MgK2GeSeS3 in Cm | DFT (r2SCAN) | orientationally averaged effective hole mass (harmonic average): 0.943 m0 | maximum zone-centre vibrational frequency of the computational cell: 389.8 cm^-1 | mixing enthalpy with respect to I-42m K2MgGeSe4 and I-42m K2MgGeS4: 4.058 meV per atom
CdIn2F4 in I4/mmm | r2SCAN+rVV10 | frequency of the lowest Γ-point optical mode (negative values denote imaginary frequencies): 62.68 cm^-1